Compound & Space group & Case & Functional & Remark & Result \\
\hline
magnesium on the indium site with added hydrogen near the interface of a-Al$_{2}$O$_{3}$ on a-In$_{3}$GaZn$_{2}$O$_{8}$ & - & z = 2.4 Å into amorphous In$_{3}$GaZn$_{2}$O$_{8}$, with z = 0 at interface 1 & DFT-HSE06 & one site in one model & net spin magnetic moment in charge state -2 0.00 μ_B \\
the gas-phase reaction Al(CH3CH(CH2)CH3)2(acac) → Al(CH3CH(CH2)CH3)(CH3CHCH2)(acac) + CH3 & - & acac: acetylacetonate & a collision-limit estimate on ωB97M-V//PBE0-D3(BJ) with Lindemann falloff & not checked against measurements & common logarithm of an upper bound to k in s⁻¹ at 300 °C, N$_{2}$ bath gas at 100 Pa -11.5 \\
α-quartz SiO2 & P3221 & C on O's site next to interstitial H, charge +1 & DFT-r2SCAN & such values missed their lab check; the frozen core may make Si's shifts 10 to 20% too large & ΔE$_{B}$(Si 2p) w.r.t. perfect bulk (initial-state approx., 1 atom, 2.1 Å from defect center) 1.08 eV; ΔE$_{B}$(Si 2p) w.r.t. perfect bulk (initial-state approx., 1 atom, 2.2 Å from defect center) 1.01 eV; ΔE$_{B}$(Si 2p) w.r.t. perfect bulk (initial-state approx., 1 atom, 3.1 Å from defect center) 0.87 eV; ΔE$_{B}$(Si 2p) w.r.t. perfect bulk (initial-state approx., 1 atom, 3.4 Å from defect center) 0.78 eV \\
Ti_Si at the CoSi$_{2}$(111)/β-Si$_{3}$N$_{4}$(0001) coincidence interface (Si-terminated CoSi$_{2}$) & - & one solute per 0.49 nm² of interface, lattice-matched at 4:1 surface cells with a 0° twist, mismatch strain of -1.2% and -1.2% taken up by Si$_{3}$N$_{4}$ & DFT-PBEsol & the same calculation in r2SCAN missed its lab check; an idealized interface, with no sites tried inside the Si3N4; the fracture surfaces are metastable & solute-induced change in the work of separation per solute atom in the Rice-Wang model, solute on the CoSi$_{2}$ side after fracture (negative = embrittling) -0.09 eV \\
InGaZnO$_{4}$ (amorphous) & - & O atom (neighbours Ga at 1.95 Å (which has 5 O), In at 2.04 Å (6 O), In at 2.13 Å (6 O)), no defects, quench #8, broadening = 1 eV, energy calibrated to expt. ZnO peak & LAK with a full core hole on r²SCAN geometries & such values missed their lab check; a learned potential made the glass & O K-edge absorption onset at a cross section of 0.25 Mb 531.72 eV; O K-edge XAS intensity-weighted average energy (IWAE, 528–548 eV) 538.66 eV; oxygen K-edge absorption peak energy (1st of 2 peaks) 533.8 eV; energy of the 2nd of 2 maxima in the oxygen K-edge X-ray absorption spectrum 538.2 eV \\
gaseous AlMe2Cl & - & name: chlorodimethylaluminium (DMAC) & CCSD(T)//ωB97X-D3(BJ) & - & vertical ionization energy 10.30 eV; adiabatic IE 9.57 eV \\
clean Mo(110) & - & reaction Mo(CO)6 → Mo(CO)5* + CO* at a full inhibitor layer of C6H6 (bound by C6H6 → C6H5* + ½ H2; 2.6 per nm²), slab cell with a surface area of 1.54 nm² & r²SCAN+rVV10 & not checked against measurements; the inhibitors move aside, over an unknown barrier; the top may be a constrained point on the way into the layer & ΔE$_{TS}$ (vs. separated reactants) 0.28 eV; change in transition-state energy on inhibition, inhibited minus uninhibited, most favourable site on each surface 5.59 eV \\
clean W(100) & - & one impact of a neutral 15 eV He atom, incident along the normal, on a line that passes 0.35 Å from W 1.5 Å below the top and 1.87 Å from W 3.1 Å below the top, slab at 0 K & r²SCAN molecular dynamics & not checked against measurements; one trajectory, not a mean & kinetic energy E$_{k}$ of He after scattering from the surface 13.49 eV; ratio of outgoing to incoming kinetic energy for scattered helium 89.9 %; exit angle of the scattered He from the surface normal 26 degrees; angle between the incident and final velocities of the scattered He 154 degrees \\